Formula, Case, Theory, Remark, Result
unsupported 8-cation-layer (101) slab cleaved from ferroelectric o-HfO2 (Pca21), "polar axis [001], NH occupying surface O sites at a coverage of 1 per 36 Å² on each face", r²SCAN+rVV10, not checked against measurements; it may have no barrier to the lower form; only metastable, mean bond length in cation layer 1 (counted from the polarization's positive face) 2.068 Å; mean bond length in cation layer 2 (counted from the polarization's positive face) 2.129 Å; mean bond length in cation layer 3 (counted from the polarization's positive face) 2.124 Å; mean bond length in cation layer 4 (counted from the polarization's positive face) 2.120 Å; mean bond length in cation layer 5 (counted from the polarization's positive face) 2.121 Å; mean bond length in cation layer 6 (counted from the polarization's positive face) 2.128 Å
a free-standing (110) film of 8 cation layers cut from polar orthorhombic (Pca21) Hf0.5Zr0.5O2, "polar axis c, Hf and Zr in alternate planes, with 1 HF taken up on each face per 37 Å² cell", r²SCAN+rVV10, not checked against measurements, "mean bond length in cation layer 1 (counted from the surface, mean of both faces) 2.084 Å; mean bond length in cation layer 2 (counted from the surface, mean of both faces) 2.132 Å; mean bond length in cation layer 3 (counted from the surface, mean of both faces) 2.134 Å; mean bond length in cation layer 4 (counted from the surface, mean of both faces) 2.137 Å"
"slab model of the monoclinic ZrO2 (100) surface (P21/c, free-standing, 6 cation layers)", 2 NH3 adsorbed on each surface per 28 Å² cell, r²SCAN+rVV10, not checked against measurements, "mean bond length in cation layer 1 (counted from the surface, mean of both faces) 2.157 Å; mean bond length in cation layer 2 (counted from the surface, mean of both faces) 2.141 Å; mean bond length in cation layer 3 (counted from the surface, mean of both faces) 2.144 Å"
a free-standing (001) film of 6 cation layers cut from anatase (I41/amd) TiO2, "2×2 cell, with 3 HF taken up on each face per 57 Å² cell", r²SCAN+rVV10, not checked against measurements, "mean bond length in cation layer 1 (counted from the surface, mean of both faces) 1.907 Å; mean bond length in cation layer 2 (counted from the surface, mean of both faces) 1.944 Å; mean bond length in cation layer 3 (counted from the surface, mean of both faces) 1.945 Å"